DFT results

At the r2SCAN level, Y3RhPd2 (P4/mmm) shows an absorption of a small sphere in water (400 to 700 nm) of 29 μm²/μm³ and an absorption of a small sphere in water (700 to 1350 nm) of 7.2 μm²/μm³.
At the r2SCAN level, Ir1 Pd1 Pt1 (P3m1, no. 156) shows an absorption of a small sphere in water (400 to 700 nm) of 9.9 μm²/μm³ and an absorption of a small sphere in water (700 to 1350 nm) of 1.5 μm²/μm³.
At the r2SCAN level, Al1 C2 Nb4 Sn1 (P-6m2, no. 187) shows an absorption of a small sphere in water (400 to 700 nm) of 13 μm²/μm³ and an absorption of a small sphere in water (700 to 1350 nm) of 5.8 μm²/μm³.
At the r2SCAN level, Au2 Ca8 Mg1 (C2/m, no. 12) shows an absorption of a small sphere in water (400 to 700 nm) of 59 μm²/μm³ and an absorption of a small sphere in water (700 to 1350 nm) of 5.4 μm²/μm³.
According to r2SCAN, Si1 Ti5 (P-62m, no. 189) has an absorption of a small sphere in water (400 to 700 nm) of 12 μm²/μm³ and an absorption of a small sphere in water (700 to 1350 nm) of 4.0 μm²/μm³.
According to r2SCAN, Fe1 Si1 Sm1 (P4/nmm, no. 129) has an absorption of a small sphere in water (400 to 700 nm) of 18 μm²/μm³ and an absorption of a small sphere in water (700 to 1350 nm) of 6.8 μm²/μm³.
According to r2SCAN, Hf3Cu2Al3 (Cmcm) has an absorption of a small sphere in water (400 to 700 nm) of 20 μm²/μm³ and an absorption of a small sphere in water (700 to 1350 nm) of 6.0 μm²/μm³.
According to r2SCAN, CaTaRh2 (P4/mmm) has an absorption of a small sphere in water (400 to 700 nm) of 14 μm²/μm³ and an absorption of a small sphere in water (700 to 1350 nm) of 6.2 μm²/μm³.
At the r2SCAN level, Hf3WAl8 (R3m) shows an absorption of a small sphere in water (400 to 700 nm) of 11 μm²/μm³ and an absorption of a small sphere in water (700 to 1350 nm) of 5.0 μm²/μm³.
According to r2SCAN, Al1 Cu1 La6 (I4/mmm, no. 139) has an absorption of a small sphere in water (400 to 700 nm) of 17 μm²/μm³ and an absorption of a small sphere in water (700 to 1350 nm) of 4.1 μm²/μm³.
According to r2SCAN, Ir1 Pt1 Ti2 (P4/mmm, no. 123) has an absorption of a small sphere in water (400 to 700 nm) of 11 μm²/μm³ and an absorption of a small sphere in water (700 to 1350 nm) of 4.5 μm²/μm³.
At the r2SCAN level, Mg2IrAl3 (P63/mmc) shows an absorption of a small sphere in water (400 to 700 nm) of 13 μm²/μm³ and an absorption of a small sphere in water (700 to 1350 nm) of 6.5 μm²/μm³.